At the RPBE//rev-vdW-DF2 level, the reaction Ti(CH3)2Cp2* → Ti(CH3)2(Cp)* + (Cp)* on Si-terminated C54-TiSi2(111) precovered with 7.7 CH3 per nm² (1.82 nm² cell) (remark: the surface itself rearranges; only an estimate, as no saddle converged) shows an apparent activation energy relative to the gas-phase reactant of 3.51 eV. At the PBEsol level, the band of the O-H stretch of hydrogen-bonded OH bonded to Ga and In (the lower in wavenumber of 2 such; one mode per cell) at the reacting site after the step O-H* + O-WF5* → (O)2WF4* + HF (earlier: WF6 binds at O-H and loses F as HF) on amorphous InGaZnO4 surface with 6.9 OH groups per nm² (1.2 nm² cell) (remark: one small patch, and a learned potential made the glass; the product may have lower forms) shows an average bond length for the stretching mode of 1.014 Å. According to HISS, an O dangling bond (backed by one Hf) with added H near the interface of amorphous HfO2 on monolayer WS2 (2.0 Å into the amorphous HfO2 from interface 1) (remark: one site in one model; a lower structure may be missing; not checked against measurements) has a detachment energy of hydrogen as a free atom, with the charge state staying at 0 of 5.32 eV, a ΔEb (positive if bound) vs. a free H atom, EF = Ev of monolayer WS2 of 4.78 eV, an Eb relative to an isolated H atom (positive if bound), EF at midgap of monolayer WS2 of 4.79 eV and a binding energy of H relative to the free atom (positive = bound), Fermi energy at the conduction band edge of monolayer WS2 of 3.72 eV. According to PBEsol (partly with r2SCAN force constants) + T-matrix and Boltzmann transport, interstitial Cu in monoclinic HfO2 (space group P21/c) (charge +1, no free-carrier scattering, 1e20 defects/cm³, averaged over directions) (remark: the same calculation in r2SCAN missed its lab check on dopants that give free carriers; the defect's scattering is probably a little low; the host's anharmonic force constants fit less well than usual) has a phonon thermal conductivity at 300 K including only the defect's force-constant perturbation and not its mass of 11.7 W/(m K). At the r2SCAN level, the defect complex of Al_Si with off-centre N_Ni in nickel monosilicide (space group Pnma, #62) (MnP type structure, 96-site supercell, 1.90 Å apart, on lattice sites 2.26 Å apart, sharing 1 host neighbour, N beside 2 Si and 1 Ni) shows a d_min(N-Si) of 1.79 Å and a distance of the nitrogen atom from its nominal lattice position of 1.01 Å. At the r2SCAN level, Nb_i in amorphous Si3N4 (charge +1, mean over cells' lowest sites) (remark: this method missed its lab check; a learned potential made the glass; the guest binds to a flaw of the glass in some cells) shows a dNN of Nb of 2.03 Å. At the r2SCAN level, a freestanding 1.24-nm-thick (10-10)-oriented thin film of ditantalum nitride (space group P-3m1, #164) (14 atomic layers, both faces Ta-terminated and cut 0.89 Å above the next Ta layer, 300 K, current along [0001]) (remark: not checked against measurements; magnetic here, unlike the bulk, perhaps spuriously; functionals differ widely on its moments) shows a ballistic conductance normalised to width of 10.0 G₀/nm, a ballistic conductance per unit area of 0.623 ×10¹⁵ S/m², a ballistic G/A as a fraction of the bulk value of 0.674, a conductivity ratio σ/σ_bulk assuming equal, constant relaxation times of 0.363 and a ratio of majority-spin to total ballistic conductance of 48 %. According to rev-vdW-DF2, an adsorbed tungsten cluster of 3 atoms on clean GaN(10-10) (lowest form found, unreacted with the surface) (remark: the same calculation in r2SCAN+rVV10 missed its lab check; the intact adatom is only metastable) has a −E_form per atom of the adsorbed cluster, relative to isolated adatoms (positive = stable) of 0.85 eV. At the r2SCAN with half a core hole level, an O atom (neighbours In at 2.10 Å (which has 5 O), In at 2.18 Å (5 O), In at 2.33 Å (6 O)) in amorphous InZnO_x (In/Zn = 5/1) (defect-free, quenched sample 1, rearranged to a lower form, 1 eV broadening, energy scale calibrated to ZnO's measured peak) (remark: not checked against measurements; a learned potential made the glass) shows an absolute height of the 1st of 3 peaks in the oxygen K-edge absorption spectrum of 1.20 Mb, a peak absorption cross section at the oxygen K edge (2nd peak out of 3) of 0.78 Mb and an O K-edge XANES peak cross-section (peak 3 of 3) of 0.44 Mb. According to rev-vdW-DF2, a 3-atom Mn cluster on bare GaAs(110) (lowest form found, unreacted with the surface) (remark: the same calculation in r2SCAN+rVV10 missed its lab check; an atom lies within the surface; includes a change of depth between the clusters; rests on an intact structure that is metastable against reacting with the surface) has an energy required to detach a single atom from the cluster onto the bare surface as an isolated adatom of 0.45 eV. According to r2SCAN molecular dynamics, the phosphorus recoil atom in indium(III) phosphide (space group F-43m, #216) (bonded to 4 In, 144-atom cell at 0 K, kicked about 3° off [100], 52° from pointing at a bonded neighbour, on a line that passes 1.9 Å from the In atom 4.5 Å ahead) (remark: not checked against measurements; from the kinematics of one head-on collision with a free atom) has an E_min of Xe ions to transfer Ed (any surviving defect) of 16.8 eV and a knock-on threshold Eth (incident electron energy, any stable defect) of 130 keV. At the ωB97M-V/SMD//B3LYP-D4 with 12 explicit outer waters and a learned potential's vibrations level, the aqueous conversion of [Sc(C6H5O7)(OH)(H2O)3]⁻ (capped trigonal prismatic, singlet, ligand bound by 1 alcohol OH and 2 carboxyl O, protonated at coordinated alcohol O) to [Sc(C6H5O7)(OH)(H2O)2]⁻ (octahedral, singlet, ligand bound by 1 alcohol OH and 2 carboxyl O, protonated at coordinated alcohol O) (balanced by liquid water; ligand, in any protonation state: citrate) (remark: not checked against measurements; unsure by about 10 kJ/mol) shows a standard free energy change ΔG° at 25 °C of 7.0 kJ mol⁻¹. At the ωB97X-D3(BJ) level, the reactant complex of the gas-phase abstraction Sc(acac)3 + OH → Sc(CH3C(O)CHC(CH2)O)(acac)2 + H2O (doublet; acac: acetylacetonate) shows a S − ΣS(free reactants) at 298 K, 1 bar of -124.6 J/(mol K), a bond length d_C–O of the additional bond between the two reacting species of 2.32 Å, a Mayer bond index of the additional C–O bond joining the two reactants of 0.22, a sum of Hirshfeld charges on the atoms of the first reactant of 0.16 e and a net spin population on the first reactant fragment of 0.23. At the r2SCAN+rVV10 level, the band of the rock of CH3 bonded to C (mixed with the C-C stretch of CH3 bonded to C; one mode per cell) at the reacting site after the step Ru(EtCp)2 → C14H17Ru* + H* (Ru(EtCp)2 dissociates at a C-H bond of an ethyl's CH3) on Ir(111) + 1/4 ML O (fcc hollows, 2×2) (1.0 nm² cell) (remark: not checked against measurements; the product may have lower forms) shows a per-cell infrared absorption intensity for light polarized normal to the surface of 0.1 km/mol. At the r2SCAN level, Li_i in amorphous W50Si20N30 (relaxed from the largest voids, mean over sites) (remark: not checked against measurements; a learned potential made the glass) shows a solution energy relative to bulk Li of -0.57 eV. According to PBEsol on r2SCAN geometries, Mg diffusion via vacancies in titanium aluminum nitride Ti2AlN (space group P6_3/mmc, #194) (on Al's site, paired with a vacancy of Al) (remark: the same calculation in r2SCAN missed its lab check) has a Q at fixed vacancy concentration of 0.82 eV. At the PBEsol on r2SCAN geometries level, Si diffusion via vacancies in zirconium diboride (space group P6/mmm, #191) (on Zr's site, paired with a vacancy of Zr, rich limits set by the pure elements or spontaneous vacancies, ignoring other compounds) (remark: the same calculation in r2SCAN missed its lab check; may not be converged with the cell's size; diffusion in real samples may be far faster) shows an activation energy of diffusion with equilibrium vacancies, Zr-rich of 9.34 eV and an activation energy of diffusion with equilibrium vacancies, B-rich of 6.09 eV. According to HSE06, a near-interface O vacancy complexed with 2 F atoms at Al2O3/Ge(001) (0.4 Å into the amorphous Al2O3 from interface 1, the upper (001) face of Ge against Al2O3) (remark: one site in one model; not checked against measurements) has an Eb relative to 2 free F atoms (positive if bound), at fixed charge q = 0 of 8.62 eV, an energy released on binding 2 free F atoms, EF = E_VBM of Ge of 8.62 eV, an energy gained on binding 2 isolated fluorine atoms, Fermi level at mid-gap of Ge of 8.62 eV and a dissociation energy into 2 free F atoms, Fermi level at the CBM of Ge of 8.62 eV. At the HSE06 level, the complex formed by Si on the Ge site and Ga on the Ge site in rutile germanium oxide (space group P4_2/mnm, #136) (charge +1, spin 1, about Cs symmetry, nucleus: Ge with 6 O at 1.82 to 1.98 Å, 1.98 Å from the atom with the most spin) (remark: the isotropic part lacks core polarization) shows an a_iso(⁷³Ge) of 3.62 MHz and a ⁷³Ge axial hyperfine parameter b (defined by A∥ = a + 2b) of 0.13 MHz. According to HSE06, Br on the P site in indium aluminum phosphide InAlP2 (space group P-4m2, #115) (remark: a further charge may be stable) has a highest stable charge state of 2 e and a lower end of the stable charge-state range of 0.00 e. At the HSE06 level, Br on the Se site in magnesium zinc selenide MgZn7Se8 (space group F-43m, #216) (an ordered alloy, on the 16e site with 3 Zn + 1 Mg neighbours at a mean 2.47 Å) (remark: this method missed its lab check) shows a highest stable charge state of 1 e and a lower end of the stable charge-state range of 0.00 e. According to RPBE, V_Au-mediated In_Au diffusion in fcc gold (path: the lowest for long-range travel) (remark: a rival form or path lies close; the same calculation in PBEsol missed its lab check) has a ΔP_min, lowest principal value of the transition-state elastic dipole tensor less the orientational average of the ground-state one (P > 0 for expansion) of 1.1 eV, an intermediate principal value of the saddle-point elastic dipole tensor relative to the orientation-averaged ground state (positive = expansive) of 1.3 eV and a ΔP_max, largest principal elastic dipole of the transition state after subtracting the orientation-averaged ground-state dipole (positive for dilatation of the crystal) of 5.1 eV. At the HSE06 on r2SCAN geometries level, an In atom (bonded to 6 O at 2.14 to 2.40 Å) in amorphous In-Zn oxide (In:Zn = 2:1) (defect-free, quenched sample 7) (remark: such values missed their lab check, which had only other elements; a learned potential made the glass) shows a ¹¹⁵In quadrupole coupling C_Q (eQV_zz/h) of 181 MHz. At the r2SCAN+rVV10 level, perovskite-type LaAlO3 ((110) film at +2% biaxial strain, space group C2/c, pseudocubic axes a ≤ b) (remark: this method missed its lab check; r2SCAN+rVV10 missed a lab check of how strain shifts anatase's soft mode) shows a soft-mode dielectric strength normalised to the sum over all polar phonons (E ∥ a) of 0.11. At the DD-RSH-CAM level, Er on Sc's site in ScAl7N8 (space group Cm) (an ordered alloy) shows a shortest Er–N bond length, q = +1 of 2.12 Å, an Er dopant offset from the lattice site at q = +1 of 0.12 Å, a shortest Er–N bond length, q = 0 of 2.13 Å and an Er dopant offset from the lattice site at q = 0 of 0.01 Å. According to transition-state theory with Eckart tunneling on PBE0-D3(BJ)//ωB97X-D3(BJ), the gas-phase silylation Co(tmeda)Cl2 + SiHCl3 → Co(SiCl3)(tmeda)Cl + HCl (tmeda: tetramethylethylenediamine) (remark: not checked against measurements) has a log10(k∞/cm³ molecule⁻¹ s⁻¹) at 100 °C of -34.8, a log10(k∞/cm³ molecule⁻¹ s⁻¹) at 200 °C of -30.7, a log10(k∞/cm³ molecule⁻¹ s⁻¹) at 300 °C of -28.0 and a log10(k∞/cm³ molecule⁻¹ s⁻¹) at 400 °C of -26.1. At the rev-vdW-DF2 with HSE06 band edges level, Li on the Al site in luzonite Ga3AlAs4 (space group P-43m, #215) (an ordered alloy, with the pure elements as reservoirs) (remark: not checked against measurements) shows a defect formation energy with EF halfway between the VBM and CBM of 0.91 eV and an equilibrium charge state for a mid-gap Fermi level of -2 e. According to binary-encounter-Bethe (BEB) theory on G0W0 levels//ωB97X-D3(BJ), gaseous InMe3 (name: trimethylindium (TMIn)) (remark: not checked against measurements) has a kiz (Maxwellian, Te = 2 eV) of 4.7e-16 m³/s, a kiz (Maxwellian, Te = 3 eV) of 3.5e-15 m³/s, a kiz (Maxwellian, Te = 5 eV) of 2.1e-14 m³/s and a kiz (Maxwellian, Te = 10 eV) of 1.1e-13 m³/s. According to r2SCAN, a regular Hf atom (as a self-trapping site) near the interface of La-doped HfO2/SiO2 on Si(001) (0.7 Å into the amorphous HfO2 from interface 2, the first interface of SiO2 with HfO2, at a site bonded to 5 O, Fermi level at the VBM of Si) (remark: one site in one model; not checked against measurements) has an E_form in charge state q = 0, referenced to the as-built neutral configuration of 0.00 eV. At the ωB97X-D3(BJ) level, gaseous Co(CO)2(NO)(NMe3)⁻ (doublet, in loosely held pieces, anion of: dicarbonyl(nitrosyl)(trimethylamine)cobalt) shows a net atomic charge of cobalt in the Hirshfeld scheme of -0.10 e and a Hirshfeld atomic spin population of cobalt of -0.82. At the r2SCAN on HSE06 geometries level, Pb on the Zr site in m-zirconium oxide (charge -1, spin 1/2, about C1 symmetry, nucleus: Zr with 7 O at 2.00 to 2.28 Å, 3.95 Å from the atom with the most spin) (remark: this charge is never the stable one) shows an e²qQ/h (⁹¹Zr) of -27.4 MHz and a site spin magnetisation (Voronoi-cell integration) of 0.010 electrons. According to r2SCAN, a vacant O site near the interface of orthorhombic-phase HfO2(100) on amorphous Al2O3 (5.8 Å into the orthorhombic HfO2 from interface 2, at a site bonded to 3 Hf) (remark: one site in one model; shallow levels aren't counted) has a stable charge state with the Fermi level at the VBM of orthorhombic HfO2 of 2 e and an equilibrium defect charge state for EF at the orthorhombic HfO2 CBM of -2 e.